Calculated properties

When HfMo₄N₆Zr [R3, No. 146] (+0.8% biaxial strain parallel to (0001)) is calculated with PET-OMat-S (machine-learned potential), the total energy per atom referenced to zero strain is 1.853 meV per atom and the average in-plane stress (tensile positive) is 3.400 GPa. When CdMnTe2 [R3m] is calculated with MACE-MPA-0 (machine-learned potential) (remark: not the ground state), the mean atomic volume is 34.9 Å³ per atom. When CdHgTe₂ [P3m1, No. 156] (+1% strain along [112̄0], no Poisson relaxation) is calculated with DFT-PBEsol (remark: without LO-TO splitting), the highest Γ-point phonon frequency is 140 cm^-1. When F₉FeK₃Ni₂ [P6₃/mmc, No. 194] is calculated with DFT-r2SCAN, the maximum local spin moment is 3.650 μ_B. We ran DFT-PBE on KTiHf2O6 [Fm-3m] and found that its softest optical mode frequency at q = 0 (negative if unstable) is -314.0 cm^-1. When Ba₂O₆PbSn [P4/mmm, No. 123] (-0.5% biaxial strain parallel to (001)) is calculated with DFT-r2SCAN, the mean atomic volume is 14.9 Å³ per atom. When ScInN2 [R-3m] (+2% biaxial strain in the (10-10) plane) is calculated with DFT-PBEsol, the theoretical band gap Eg is 1.54 eV. We ran MACE-MPA-0 (machine-learned potential) on epsilon-Fe₃N (+2% biaxial strain parallel to (112̄0)) and found that its total energy per atom referenced to zero strain is 6.963 meV per atom and its average in-plane stress (tensile positive) is 5.277 GPa. We ran optB88-vdW on AlAs₂B₄N₃ [Cm, No. 8] (under 3 GPa) and found that its theoretical band gap Eg is 0.26 eV. When Mo₃N₈W₅ [C2/m, No. 12] (uniaxially strained by +2.4% along [001]) is calculated with DFT-PBE, the mean atomic volume is 10.3 Å³ per atom. We ran SevenNet-0 (machine-learned potential) on AlIn₅P₆ [Cm, No. 8] and found that its bulk modulus B is 59 GPa. We ran PET-OMat-S (machine-learned potential) on Nb₅P₆ [P6₃/mcm, No. 193] and found that its G_Hill is 54.35 GPa, its VRH Young's modulus is 140.9 GPa, its elastic constant C11 is 172.5 GPa, its elastic constant C12 is 79.36 GPa, its elastic constant C13 is 92.16 GPa and its elastic constant C33 is 168.2 GPa. When Cl₂LiNa [P4/mmm, No. 123] is calculated with DFT (LDA), the mean atomic volume is 18.4 Å³ per atom. When GeNi₈Si₃ [Imm2, No. 44] (under 4 GPa) is calculated with AM05, the D(E) averaged from about 0.4 eV below to about 0.4 eV above EF is 0.500 states/eV per atom. When α-Ga₂O₃ is calculated with WC (remark: doubtful: the pseudopotential, basis or grid may have caused an error), the ΔE relative to C2/m is -12.00 meV per atom. We ran DFT-PBEsol on cubic BaO₃Ti [Pm3̄m, No. 221] (uniaxially strained by -1% along [001]) and found that its orientationally averaged effective hole mass (harmonic average) is 1.087 mₑ, its total energy per atom referenced to zero strain is 1.102 meV per atom and its σ (uniaxial, tension positive) is -2.868 GPa. We ran HSE06@PBE on Ag₂O₃ [Fdd2, No. 43] (uniaxially strained by +1.6% along [001]) and found that its theoretical band gap Eg is 1.69 eV. We ran RPBE on Li₄O₁₀Si₂TiZr [P4mm, No. 99] (-2.4% biaxial strain parallel to (001)) and found that its electron effective mass m* is 1.92 mₑ. When Cd₂SeTe [R3m, No. 160] (+2% biaxial strain parallel to (0001)) is calculated with HSE06@PBE, the theoretical band gap Eg is 0.77 eV. When Li6SbBi [R-3m] is calculated with DFT-PBEsol (remark: without LO-TO splitting), the highest Γ-point phonon frequency is 411 cm^-1. We ran MEAM (force field) on Co₆Fe₇Ni [P2/m, No. 10] and found that its bulk modulus B is 211 GPa. When O₆Pb₂ScTa [Amm2, No. 38] is calculated with DFT-PBEsol, the S-wave velocity of the polycrystalline material is 2.439 km s⁻¹ and the Debye temperature derived from elastic moduli is 339.9 K. We ran DFT-PBEsol on AlO₃Sc [R3c, No. 161] (+2% strain along [11̄00], no Poisson relaxation) and found that its theoretical minimum direct energy gap is 4.774 eV. We ran DFT-PBE on Ni₃O₆Te [R3, No. 146] (spin polarisation off) (remark: doubtful: it includes the strain energy of another functional's geometry) and found that its relative energy E_rel (FM-initialized state taken as zero) is 255.5 meV per Ni atom.